DFT results

[HSEsol] tetragonal ZnCu2GeTe4 (I-4): net magnetic moment = 0.0 μB per atom
[r2SCANh] monoclinic HfO2: net magnetic moment = 0.0 μB per atom
[r2SCAN+rVV10] orthorhombic FeCs4Te2I2 (Immm): net magnetic moment = 0.0 μB per atom
[r2SCAN meta-GGA] GdCu5In (Pnma) (remark: the magnetic order is undecided): net magnetic moment = 0.0 μB per atom
[r2SCAN+rVV10] tetragonal Eu2Rb2OTe2 (I4/mmm) (remark: the magnetic order is undecided): net magnetic moment = 2.0 μB per atom
[HSE06 hybrid DFT] Sr2Sn (Pnma): net magnetic moment = 0.0 μB per atom
[DFT (PBE)] hexagonal LuHBr2 (P6_3/mmc): net magnetic moment = 0.0 μB per atom
[r2SCAN meta-GGA] monoclinic Sn (P2/m): net magnetic moment = 0.0 μB per atom